Calculated properties

TiPt2 (Cmcm) was studied in DFT (r2SCAN), where its Ti–Pt nearest-neighbor distance equals 2.65 Å.
Within r2SCAN+rVV10, Rb2Ac2HfS6 (C2/m) is found to have a Hf–S nearest-neighbor distance of 2.57 Å, an Ac–S nearest-neighbor distance of 2.96 Å and a Rb–S nearest-neighbor distance of 3.31 Å.
Na3OsCl8 (C222) was studied in r2SCAN+rVV10, where its Os–Cl nearest-neighbor distance equals 2.31 Å and its Na–Cl nearest-neighbor distance equals 2.59 Å.
AgAl (Pmmn) was studied in DFT (r2SCAN), where its Ag–Al nearest-neighbor distance equals 2.75 Å.
Rb3Pm3ZrS8 (R-3m) was studied in r2SCAN+rVV10, where its Zr–S nearest-neighbor distance equals 2.61 Å, its Pm–S nearest-neighbor distance equals 2.80 Å and its Rb–S nearest-neighbor distance equals 3.30 Å.
Within DFT (r2SCAN), Cu3PSe4 (P-43m) is found to have a P–Se nearest-neighbor distance of 2.33 Å and a Cu–Se nearest-neighbor distance of 2.39 Å.
Within DFT (r2SCAN), Cu5Au6Si (Immm) is found to have an Au–Si nearest-neighbor distance of 2.61 Å and a Cu–Au nearest-neighbor distance of 2.62 Å.
Within DFT (r2SCAN), YV2Fe5Co5 (Imm2) is found to have a Co–Co nearest-neighbor distance of 2.33 Å, a Fe–Fe nearest-neighbor distance of 2.34 Å, a V–V nearest-neighbor distance of 2.37 Å, a Fe–Co nearest-neighbor distance of 2.40 Å and an Y–Co nearest-neighbor distance of 2.99 Å.
CaLa4Ga5 (P4/mmm) was studied in DFT (r2SCAN), where its Ca–Ga nearest-neighbor distance equals 3.18 Å and its La–Ga nearest-neighbor distance equals 3.25 Å.
Within r2SCAN+rVV10, RbP (Pnma) is found to have a P–P nearest-neighbor distance of 2.29 Å and a Rb–P nearest-neighbor distance of 3.44 Å.
Within DFT (r2SCAN), FeNi2InN (P4/mmm) is found to have a Fe–N nearest-neighbor distance of 1.92 Å, a Ni–N nearest-neighbor distance of 1.94 Å and a Ni–In nearest-neighbor distance of 2.73 Å.
TiPd3In2 (P4/mmm) was studied in DFT (r2SCAN), where its Ti–Pd nearest-neighbor distance equals 2.70 Å and its Pd–In nearest-neighbor distance equals 2.83 Å.
Within DFT (r2SCAN), Nb2Pd8As (Immm) is found to have a Pd–As nearest-neighbor distance of 2.36 Å, a Pd–Pd nearest-neighbor distance of 2.68 Å and a Nb–Pd nearest-neighbor distance of 2.75 Å.
Within DFT (r2SCAN), Sr2MgAg (Amm2) is found to have a Mg–Ag nearest-neighbor distance of 2.82 Å, a Sr–Mg nearest-neighbor distance of 3.48 Å and a Sr–Ag nearest-neighbor distance of 3.52 Å.
Y2Au4InAl3 (P-4m2) was studied in DFT (r2SCAN), where its Au–Al nearest-neighbor distance equals 2.44 Å, its Au–In nearest-neighbor distance equals 2.70 Å and its Y–Au nearest-neighbor distance equals 3.29 Å.
Sr2MgPt4In3 (P-4m2) was studied in DFT (r2SCAN), where its Pt–In nearest-neighbor distance equals 2.65 Å, its Mg–Pt nearest-neighbor distance equals 2.70 Å and its Sr–Pt nearest-neighbor distance equals 3.45 Å.